{"formula": "PtPO5H", "sg": "P-1, no. 2", "xc": "r²SCAN with spin–orbit coupling", "valence-band spin splitting [meV]": 0.00, "linear-in-k valence-band spin-splitting parameter [eV Å]": 0.00, "spin splitting Δ_CB [meV]": 0.00, "spin-splitting coefficient α for conduction electrons [eV Å]": 0.00}
{"formula": "MgSe2O6F2", "sg": "P-3, no. 147", "xc": "r²SCAN with spin–orbit coupling", "valence-band spin splitting [meV]": 0.00, "linear-in-k valence-band spin-splitting parameter [eV Å]": 0.00, "spin splitting Δ_CB [meV]": 0.00, "spin-splitting coefficient α for conduction electrons [eV Å]": 0.00}
{"formula": "HfNF", "sg": "P21/c", "xc": "r²SCAN with spin–orbit coupling", "valence-band spin splitting [meV]": 0.00, "linear-in-k valence-band spin-splitting parameter [eV Å]": 0.00, "spin splitting Δ_CB [meV]": 0.00, "spin-splitting coefficient α for conduction electrons [eV Å]": 0.00}
{"formula": "C5H9CdClN2S3", "sg": "P-1, no. 2", "xc": "r²SCAN with spin–orbit coupling", "valence-band spin splitting [meV]": 0.00, "linear-in-k valence-band spin-splitting parameter [eV Å]": 0.00, "spin splitting Δ_CB [meV]": 0.00, "spin-splitting coefficient α for conduction electrons [eV Å]": 0.00}
{"formula": "MgBaTe2O7", "sg": "Ama2, no. 40", "xc": "r²SCAN with spin–orbit coupling", "valence-band spin splitting [meV]": 0.00, "spin splitting Δ_CB [meV]": 1}
{"formula": "C10H21NO3", "sg": "P21, no. 4", "xc": "r²SCAN with spin–orbit coupling", "valence-band spin splitting [meV]": 2, "spin splitting Δ_CB [meV]": 0.00}
{"formula": "C12H12BrNO5", "sg": "P21, no. 4", "xc": "r²SCAN with spin–orbit coupling", "valence-band spin splitting [meV]": 8, "linear-in-k valence-band spin-splitting parameter [eV Å]": 0.10, "spin splitting Δ_CB [meV]": 0.00}
{"formula": "CaBaSe2", "sg": "P63/mmc, no. 194", "xc": "r²SCAN with spin–orbit coupling", "valence-band spin splitting [meV]": 0.00, "linear-in-k valence-band spin-splitting parameter [eV Å]": 0.00, "spin splitting Δ_CB [meV]": 0.00, "spin-splitting coefficient α for conduction electrons [eV Å]": 0.00}
{"formula": "ZnCd2SrF8", "sg": "P-1, no. 2", "xc": "r²SCAN with spin–orbit coupling", "valence-band spin splitting [meV]": 0.00, "linear-in-k valence-band spin-splitting parameter [eV Å]": 0.00, "spin splitting Δ_CB [meV]": 0.00, "spin-splitting coefficient α for conduction electrons [eV Å]": 0.00}
{"formula": "Na3Bi2Cl9", "sg": "P321", "xc": "r²SCAN with spin–orbit coupling", "valence-band spin splitting [meV]": 0.00, "spin splitting Δ_CB [meV]": 110, "spin-splitting coefficient α for conduction electrons [eV Å]": 0.76}
{"formula": "SrAgCsCl4", "sg": "P21/m, no. 11", "xc": "r²SCAN with spin–orbit coupling", "valence-band spin splitting [meV]": 0.00, "linear-in-k valence-band spin-splitting parameter [eV Å]": 0.00, "spin splitting Δ_CB [meV]": 0.00, "spin-splitting coefficient α for conduction electrons [eV Å]": 0.00}
{"formula": "(C4H6O2N2)(C4H4O4)", "sg": "P-1, no. 2", "xc": "r²SCAN with spin–orbit coupling", "valence-band spin splitting [meV]": 0.00, "linear-in-k valence-band spin-splitting parameter [eV Å]": 0.00, "spin splitting Δ_CB [meV]": 0.00, "spin-splitting coefficient α for conduction electrons [eV Å]": 0.00}
{"formula": "PdLu2BaO5", "sg": "P4/mbm, no. 127", "xc": "r²SCAN with spin–orbit coupling", "valence-band spin splitting [meV]": 0.00, "linear-in-k valence-band spin-splitting parameter [eV Å]": 0.00, "spin splitting Δ_CB [meV]": 0.00, "spin-splitting coefficient α for conduction electrons [eV Å]": 0.00}
{"formula": "K2ThSb2O6", "sg": "P-3m1", "xc": "r²SCAN with spin–orbit coupling", "valence-band spin splitting [meV]": 0.00, "linear-in-k valence-band spin-splitting parameter [eV Å]": 0.00, "spin splitting Δ_CB [meV]": 0.00, "spin-splitting coefficient α for conduction electrons [eV Å]": 0.00}
{"formula": "lanthanum pentaborate (LaB5O9)", "sg": "P21/c, no. 14", "xc": "r²SCAN with spin–orbit coupling", "valence-band spin splitting [meV]": 0.00, "linear-in-k valence-band spin-splitting parameter [eV Å]": 0.00, "spin splitting Δ_CB [meV]": 0.00, "spin-splitting coefficient α for conduction electrons [eV Å]": 0.00}
{"formula": "Ba3Co(CN)3", "sg": "P63/m", "xc": "r²SCAN with spin–orbit coupling", "valence-band spin splitting [meV]": 0.00, "linear-in-k valence-band spin-splitting parameter [eV Å]": 0.00, "spin splitting Δ_CB [meV]": 0.00, "spin-splitting coefficient α for conduction electrons [eV Å]": 0.00}
{"formula": "strontium magnesium niobate (Sr3MgNb2O9)", "sg": "P-3m1, no. 164", "xc": "r²SCAN with spin–orbit coupling", "valence-band spin splitting [meV]": 0.00, "linear-in-k valence-band spin-splitting parameter [eV Å]": 0.00, "spin splitting Δ_CB [meV]": 0.00, "spin-splitting coefficient α for conduction electrons [eV Å]": 0.00}
{"formula": "(NO2)BF4", "sg": "P21/c", "xc": "r²SCAN with spin–orbit coupling", "valence-band spin splitting [meV]": 0.00, "linear-in-k valence-band spin-splitting parameter [eV Å]": 0.00, "spin splitting Δ_CB [meV]": 0.00, "spin-splitting coefficient α for conduction electrons [eV Å]": 0.00}
{"formula": "rhombohedral potassium metaniobate", "sg": "R3m, no. 160", "xc": "r²SCAN with spin–orbit coupling", "valence-band spin splitting [meV]": 0.00, "spin splitting Δ_CB [meV]": 0.00, "spin-splitting coefficient α for conduction electrons [eV Å]": 0.08}
{"formula": "plumbous oxide (PbO)", "sg": "P212121, no. 19", "xc": "r²SCAN with spin–orbit coupling", "valence-band spin splitting [meV]": 13, "spin splitting Δ_CB [meV]": 160}
{"formula": "SrCaGa4O8", "sg": "Imm2", "xc": "r²SCAN with spin–orbit coupling", "valence-band spin splitting [meV]": 1, "spin splitting Δ_CB [meV]": 0.00}
{"formula": "TlNaRb2Br4", "sg": "P2/m, no. 10", "xc": "r²SCAN with spin–orbit coupling", "valence-band spin splitting [meV]": 0.00, "linear-in-k valence-band spin-splitting parameter [eV Å]": 0.00, "spin splitting Δ_CB [meV]": 0.00, "spin-splitting coefficient α for conduction electrons [eV Å]": 0.00}
{"formula": "Np2NaCs3O9", "sg": "P-3m1, no. 164", "xc": "r²SCAN with spin–orbit coupling", "valence-band spin splitting [meV]": 0.00, "linear-in-k valence-band spin-splitting parameter [eV Å]": 0.00, "spin splitting Δ_CB [meV]": 0.00, "spin-splitting coefficient α for conduction electrons [eV Å]": 0.00}
{"formula": "Be2NaK3F8", "sg": "P-3m1, no. 164", "xc": "r²SCAN with spin–orbit coupling", "valence-band spin splitting [meV]": 0.00, "linear-in-k valence-band spin-splitting parameter [eV Å]": 0.00, "spin splitting Δ_CB [meV]": 0.00, "spin-splitting coefficient α for conduction electrons [eV Å]": 0.00}